DFT results

tetragonal BaLaFe₂O₆ in P4/mmm, no. 123 by DFT-r2SCAN → nearest neighbours (Fe–O) 1.94 Å, nearest neighbours (La–O) 2.67 Å, nearest neighbours (Ba–O) 2.79 Å
α-alane (AlH₃) by DFT-r2SCAN → nearest neighbours (Al–H) 1.71 Å
K3Na(SO4)2 in P-3m1 by DFT-r2SCAN → nearest neighbours (S–O) 1.46 Å, nearest neighbours (Na–O) 2.36 Å, nearest neighbours (K–O) 2.60 Å
rhombohedral ordered Mg₀.₂Cd₀.₈Se in R3m, no. 160 by r2SCAN+rVV10 → nearest neighbours (Mg–Se) 2.56 Å, nearest neighbours (Cd–Se) 2.64 Å
monoclinic Cu₂UO₂(PO₄)₂ in C2/m, no. 12 by DFT-r2SCAN → nearest neighbours (P–O) 1.51 Å, nearest neighbours (U–O) 1.81 Å, nearest neighbours (Cu–O) 1.96 Å
rhombohedral BaCuF₆ in R3̄m, no. 166 by DFT-r2SCAN → nearest neighbours (Cu–F) 1.82 Å, nearest neighbours (Ba–F) 2.80 Å
orthorhombic Sr₂OI₂ in Ibam, no. 72 by r2SCAN+rVV10 → nearest neighbours (Sr–O) 2.37 Å, nearest neighbours (Sr–I) 3.39 Å
ZrTiS4 in P2/m by r2SCAN+rVV10 → nearest neighbours (Ti–S) 2.44 Å, nearest neighbours (Zr–S) 2.54 Å
tetragonal K₄CoO₄ in P4₂/nmc, no. 137 by r2SCAN+U → nearest neighbours (Co–O) 1.81 Å, nearest neighbours (K–O) 2.73 Å
rhombohedral Sc₂GaN in R3̄m, no. 166 by DFT-r2SCAN → nearest neighbours (Sc–N) 2.23 Å, nearest neighbours (Sc–Ga) 2.91 Å
tetragonal Sr₃MnTiO₇ in I4mm, no. 107 by r2SCAN+U → nearest neighbours (Mn–O) 1.90 Å, nearest neighbours (Ti–O) 1.93 Å, nearest neighbours (Sr–O) 2.49 Å
orthorhombic ZnBeSe₂ in Pmn2₁, no. 31 by DFT-r2SCAN → nearest neighbours (Be–Se) 2.23 Å, nearest neighbours (Zn–Se) 2.42 Å
beta-AgBiSe₂ by DFT-r2SCAN → nearest neighbours (Ag–Se) 2.88 Å, nearest neighbours (Bi–Se) 2.96 Å
orthorhombic C₂H₆N₄O₄PRb in Fdd2, no. 43 by r2SCAN+rVV10 → nearest neighbours (N–H) 1.01 Å, nearest neighbours (C–O) 1.25 Å, nearest neighbours (P–O) 1.50 Å, nearest neighbours (Rb–O) 2.89 Å
monoclinic In₂Te₂Se in Cc, no. 9 by r2SCAN+rVV10 → nearest neighbours (In–Se) 2.54 Å, nearest neighbours (In–Te) 2.82 Å
triclinic ZnInGaSeS₃ in P1, no. 1 by DFT-r2SCAN → nearest neighbours (Ga–S) 2.28 Å, nearest neighbours (Zn–S) 2.34 Å, nearest neighbours (Ga–Se) 2.41 Å, nearest neighbours (In–S) 2.48 Å
olivine-type CaYGaO₄ in Pnma, no. 62 by DFT-r2SCAN → nearest neighbours (Ga–O) 1.81 Å, nearest neighbours (Y–O) 2.22 Å, nearest neighbours (Ca–O) 2.31 Å
CuBS2 in P21 by DFT-r2SCAN → nearest neighbours (B–S) 1.79 Å, nearest neighbours (Cu–S) 2.25 Å
tetragonal K₂Na₄Be₂O₅ in P4₂/mnm, no. 136 by DFT-r2SCAN → nearest neighbours (Be–O) 1.55 Å, nearest neighbours (Na–O) 2.24 Å, nearest neighbours (K–O) 2.68 Å
monoclinic In₂Se₂S in C2/m, no. 12 by r2SCAN+rVV10 → nearest neighbours (In–Se) 2.53 Å, nearest neighbours (In–S) 2.56 Å
hexagonal Sr₇H₁₂Br₂ in P6̄, no. 174 by DFT-r2SCAN → nearest neighbours (Sr–H) 2.40 Å, nearest neighbours (Sr–Br) 3.19 Å
wurtz-kesterite Li₂CoSnS₄ by DFT-r2SCAN → nearest neighbours (Co–S) 2.29 Å, nearest neighbours (Sn–S) 2.41 Å, nearest neighbours (Li–S) 2.43 Å
tetragonal Ti₈CO₄ in P4̄m2, no. 115 by DFT-r2SCAN → nearest neighbours (Ti–O) 2.04 Å, nearest neighbours (Ti–C) 2.09 Å
rhombohedral TlScTe₂ in R3̄m, no. 166 by r2SCAN+rVV10 → nearest neighbours (Sc–Te) 2.94 Å, nearest neighbours (Tl–Te) 3.41 Å